Simulation summary

Cr-Rh compound Cr2Rh5 in C2/c by MACE-MPA-0 (machine-learned potential) (remark: without LO-TO splitting) => ω_max(Γ) 241 cm⁻¹
Cd4HgTe5 in I-4m2 by Stillinger-Weber (force field) (remark: without LO-TO splitting) => ω_max(Γ) 202 cm⁻¹
Ti4Nb2CN5 in C2/m by PET-OMAD-S (machine-learned potential) (remark: without LO-TO splitting) => ω_max(Γ) 752 cm⁻¹
W4AlSe8 (tungsten aluminum selenide) in F-43m by PET-MAD-S 1.6 (machine-learned potential) (remark: without LO-TO splitting) => ω_max(Γ) 344 cm⁻¹